{"compound": "amorphous SiO2 with 4.1 OH per nm²", "system": "N atom (in a molecule with no bond to the surface; bonded to C and N; accepting an H bond from O) of intact adsorbed 1,2,4-triazole, coverage 0.69 per nm²", "method": "HSE06 ΔSCF on r2SCAN+rVV10 geometries", "remark": "its lab check passed, but had no case like this; one small patch, and a learned potential made the glass; the surface is metastable, as it has a lower form", "N 1s core-electron binding energy (CEBE) from the adsorbate-free substrate's vacuum level on a scale anchored to one measured line [eV]": 406.04}
{"compound": "one Ca atom on a free-standing pristine WSe2 monolayer with the trigonal prismatic 1H structure", "method": "RPBE on r2SCAN+rVV10 geometries", "remark": "not checked against measurements", "trans-sheet penetration energy barrier measured from the as-landed position [eV]": 4.65}
{"compound": "β-Si3N4(0001) with 6.0 Cl and 6.0 NH per nm²", "system": "surface N atom (bonded to 3 Si; 1.7 Å below the surface's top heavy atom; one of 3 alike)", "method": "r2SCAN on r2SCAN+rVV10 geometries", "atoms-in-molecules (AIM) charge on N in the ground state [e]": -2.31, "N Bader charge (core-hole state, incl. hole charge) [e]": -1.73}
{"compound": "the reaction Ru(C6H6)(chd)* → Ru(chd)* + C6H6* on Ru(0001) precovered with 7.5 H per nm²", "system": "1.59 nm² cell, chd: 1,3-cyclohexadiene", "method": "RPBE//rev-vdW-DF2", "remark": "the path may rise further; any barrier to entering the layer is left out; only an estimate, as no saddle converged", "apparent activation barrier, referenced to the gas-phase reactant [eV]": 1.53}
{"compound": "indium gallium zinc oxide", "space_group": "No. 10", "system": "point defect N(O), cation-ordered cell, O site with 2 Ga + 2 Zn neighbours and average bond length 1.99 Å, M = 2 μB at charge +3, M = 1 μB at charge +2", "method": "DD-r2SCAN", "remark": "one charge is never the lowest (negative U); the spin is unsure; an unsure charge correction", "(2+/3+) CTL above the VBM [eV]": 1.66, "(2+/3+) CTL below the CBM [eV]": 2.43}
{"compound": "La2Zn3Ge6", "space_group": "No. 63", "system": "r2SCAN cell and atomic positions, with b > a > c", "method": "LAK", "resistivity–mean free path product for transport along a, constant-λ approximation [×10⁻¹⁶ Ω m²]": 37.7, "resistivity–mean free path product for transport along b, constant-λ approximation [×10⁻¹⁶ Ω m²]": 97.8, "resistivity–mean free path product for transport along c, constant-λ approximation [×10⁻¹⁶ Ω m²]": 38.9, "resistivity-mean free path product ρλ in the constant-λ approximation (from the orientationally averaged conductivity) [×10⁻¹⁶ Ω m²]": 48.0}
{"compound": "reaction TiCpCl3* + H* → TiCpCl2* + HCl* on Al-terminated γ-TiAl(110)", "method": "harmonic transition-state theory on optB88-vdW//rev-vdW-DF2", "remark": "the same calculation in rev-vdW-DF2 missed its lab check on barriers; probably too high; only an estimate, as no saddle converged", "common logarithm of the rate constant of the forward reaction in s⁻¹ per site, at 200 °C and unit coverages": 3.4, "common logarithm of the rate constant of the forward reaction in s⁻¹ per site, at 300 °C and unit coverages": 5.3, "common logarithm of the rate constant of the forward reaction in s⁻¹ per site, at 400 °C and unit coverages": 6.6, "log10 of the reverse rate coefficient in s⁻¹ per surface site at 300 °C, for unit coverages of the reacting species": 13.1}
{"compound": "elemental silicon-I", "system": "nearest-neighbor Te(Si)–V(Si) pair, charge -1, spin 1/2, about Cs symmetry, nucleus: Te with 3 Si at 2.62 to 2.64 Å, part of the defect, 3.32 Å from the atom with the most spin", "method": "HSE06", "remark": "the isotropic part lacks core polarization; in a test radical the isotropic part was over 25% off the all-electron value", "isotropic ¹²⁵Te hyperfine coupling a [MHz]": 84.1, "axial ¹²⁵Te hyperfine coupling b (A∥ = a + 2b) [MHz]": 8.28}